CdSb-type zinc monoarsenide, temperature: 900, bands: hse06, carriers: holes, doping: 19
functional: AMSET without the carriers' screening of phonons (r2SCAN's bands fitted to HSE06's, with spin-orbit coupling)
thermoelectric power from AMSET for 10¹⁹ holes/cm³ at 900 K: 369 uV/K
AMSET power factor S²σ at optimal hole doping at 900 K: 32.7 μW/(cm K²)
AMSET best-axis power factor S²σ at optimal hole doping at 900 K: 41.0 μW/(cm K²)
AMSET p-type PF_best/PF_worst at 900 K and the optimal doping for the best axis: 1.7
peak p-type ZT at 900 K with an assumed lattice thermal conductivity: 1.40

LiMoO2 (P-1), temperature: 900, bands: hse06, carriers: holes, doping: 19
functional: AMSET without the carriers' screening of phonons (r2SCAN's bands fitted to HSE06's, with spin-orbit coupling)
thermoelectric power from AMSET for 10¹⁹ holes/cm³ at 900 K: 640 uV/K
AMSET power factor S²σ at optimal hole doping at 900 K: 5.8 μW/(cm K²)
AMSET best-axis power factor S²σ at optimal hole doping at 900 K: 16.8 μW/(cm K²)
AMSET p-type PF_best/PF_worst at 900 K and the optimal doping for the best axis: 85.8
peak p-type ZT at 900 K with an assumed lattice thermal conductivity: 0.47